| Compound | Space group | System | Functional | Remark | Result | experimental value |
|---|---|---|---|---|---|---|
| monoclinic RuNiGeSi | P2₁ | (100) slab, 4.6 Å film | DFT-r2SCAN | - | density of states within about 0.2 eV of the Fermi energy 0.574 states/eV per atom | - |
| trigonal CrMoCN | P3m1 | - | DFT-HSE06 | - | density of states within about 0.2 eV of the Fermi energy 0.286 states/eV per atom | - |
| monoclinic YFeF₆ | C2/m | - | rVV10 | - | largest on-site spin moment 4.042 μ_B | - |
| orthorhombic CoFeNiO₄ | Imma | neutral point defect V(O) (next to 2 Co, 1 Fe and 1 Ni), 28-atom cell, from the pure elements | DFT-r2SCAN | doubtful: the run may have ended in a false, metastable or unconverged electronic or spin state | defect formation enthalpy ΔHf 5.64 eV | - |
| rock-salt TaC | - | point defect Al(Ta), 6.25% Al | DFT-r2SCAN | - | density of states within about 0.4 eV of the Fermi energy 0.311 states/eV per atom | - |
| monoclinic In₅GaP₆ | C2 | neutral point defect In(P) (site 1 of 3), 36-atom cell | DD-RSH-CAM | doubtful | computed largest Eg near the Fermi energy 0.410 eV; computed HOMO-LUMO energy gap ΔEHL 0.410 eV | - |
| tetragonal Pd₄Au₅ | I4/mmm | (100) slab, 8.5 Å film | HSE03 | - | computed band gap 0.00 eV | - |
| SrAg₅In | - | film, in (100) orientation,, about 7 Å thick, with Au for the outermost Ag | DFT-r2SCAN | - | computed band gap 0.00 eV | - |
| monoclinic Hf₂PdNiSi₄ | Pm | - | DFT-HSE06 | - | density of states within about 0.4 eV of the Fermi energy 0.374 states/eV per atom | - |
| rhombohedral Ta₃V₃FeIr | R3 | - | BEEF-vdW | - | cell volume per atom 15.1 Å³ per atom | - |
| Pd4CoNi3Ge4 | I-42m | - | DFT-r2SCAN | - | cell volume per atom 13.5 Å³ per atom | - |
| rhombohedral V₂Te₃ | R-3c | neutral point defect Vac(V), 30-atom cell, Te-rich | MACE-MPA-0 (machine-learned potential) | - | defect formation enthalpy ΔHf 0.01 eV | - |
| YRuSn3 | I4mm | (100) surface, 7.0 Å film | mBEEF | doubtful: the cell's symmetry or starting geometry may have kept it from a lower structure | γ_surf 0.91 J/m2 | - |
| Ti2In5 | P4/mbm | Nb substituting for In (site 2 of 2), 5% Nb | DFT-HSE06 | - | density of states within about 0.4 eV of the Fermi energy 0.518 states/eV per atom | - |
| monoclinic BaAgSbSe₃ | P2₁/m | (010) slab, 10.6 Å film | HLE17 | - | ionization potential (IP) 5.58 eV | - |
| chalcopyrite InGaSb₂ | - | (110) slab, 13.4 Å film | DFT-HSE06 | - | computed Eg (direct) 1.144 eV | bulk Ga0.5In0.5Sb (alloy, F-43m): band gap = 0.34 eV |
| monoclinic Cu₂Ga₂TeS₃ | C2 | - | DFT-r2SCAN | - | formation energy from the elements -0.59 eV atom⁻¹ | - |
| tetragonal Y₅ScAl₄ | P4/mmm | neutral point defect V(Sc), 40-atom cell, from the pure elements | rev-vdW-DF2 | doubtful: it includes the strain energy of another functional's geometry | defect formation enthalpy ΔHf 1.65 eV | - |
| cubic MgPtTe | F-43m | neutral point defect Mg(Pt), 24-atom cell, from the pure elements | DFT-PBEsol | - | defect formation enthalpy ΔHf 2.26 eV | - |
| monoclinic Ba₂Sr₈Mg | C2/m | (100) slab, 8.3 Å film | DFT-HSE06 | - | WF 2.41 eV | - |
| tetragonal BaMg₂InGa | I4mm | neutral point defect Ba(Mg), 25-atom cell | DFT-HSE06 | - | density of states within about 0.4 eV of the Fermi energy 0.425 states/eV per atom | - |
| tetragonal Sc₃NiZn₂ | P4/mmm | (110) slab, 4.6 Å film | DFT-r2SCAN | - | WF 3.59 eV | - |
| HfCuSi₂ | - | film, in (100) orientation,, about 7 Å thick, with Ag for the outermost Cu | DFT-PBEsol | - | mean nearest-neighbor separation 2.555 angstrom; vertical distance between the top and bottom atoms 6.077 angstrom; nearest-neighbor distance between a substituted site and the rest of the film 2.573 angstrom | - |
| tetragonal ScMnRh₂ | P4/mmm | point defect Zr(Sc), 1 in 8 | DFT-PBEsol | - | density of states within about 0.4 eV of the Fermi energy 0.495 states/eV per atom; degree of spin polarisation around EF 42.01 %; net spin magnetisation per cell 34.94 μ_B; largest on-site spin moment 3.714 μ_B | - |
| trigonal TiP₂O₆F₂ | P-3m1 | atomically thin sheet, 1 layer | HISS | - | ionization potential (IP) 9.83 eV | - |
| rhombohedral CsBiSTe | R3m | neutral point defect V(Cs), 28-atom cell, from the pure elements | BLYP+D3 | doubtful: it includes the strain energy of another functional's geometry | defect formation enthalpy ΔHf 3.82 eV | - |
| tetragonal LuSi₂NbO₈ | I-4 | point defect Sb(Si) (site 2 of 2), 1 in 8 | r2SCAN+D3(BJ) | - | net spin magnetisation per cell 1 μ_B; largest on-site spin moment 0.158 μ_B | - |
| tetragonal Sc₅Ag₄Al | P4/mmm | neutral point defect V(Ag) (14-fold site), 40-atom cell | DFT-PBEsol | - | density of states within about 0.4 eV of the Fermi energy 0.960 states/eV per atom | - |
| trigonal Hf₂SnS₃Se₃ | P3m1 | point defect In(Sn), 1 in 4 | r2SCAN+D3(BJ) | - | a 3.704 angstrom; length of lattice vector c 18.00 angstrom; ⟨d⟩ from the doped site to its 6 NNs 2.618 angstrom; lattice volume change on a per-atom basis -0.939 % | - |
| Cr2As | P4/nmm | (001) surface, 6.2 Å film | DFT-r2SCAN | - | density of states within about 0.2 eV of the Fermi energy 0.774 states/eV per atom; degree of spin polarisation around EF 63.77 %; largest on-site spin moment 3.833 μ_B | - |
| rhombohedral Ca₂NBr | R-3m | (11-20) slab, 7.3 Å film | DFT (LDA) | - | CBM depth below vacuum 2.23 eV | - |
| cubic CaInF₆ | Fm-3m | (001) slab, 4.3 Å film | DFT-r2SCAN | - | γ_surf 0.34 J/m2 | - |